DFT results

When a bilayer of GaSe-type Ga2SSe (S-Ga-Ga-Se from the bottom) on HfS2 midway between AbC AccA and AbC BaaB stacking (anion positions in capital letters, lowest plane first, strained to remove the lattice mismatch) is calculated with HSE06-D3(BJ) on r²SCAN+rVV10 geometries (remark: not checked against measurements), the out-of-plane potential difference (top minus bottom, in vacuum) is 208.4 mV.
When SnS2 under ZrSSe (S-Zr-Se from the bottom), AbC CaB-stacked bilayer (anion positions in capital letters, lowest plane first, strained to remove the lattice mismatch) is calculated with rev-vdW-DF2 (remark: not checked against measurements), the out-of-plane potential difference (top minus bottom, in vacuum) is -141.4 mV.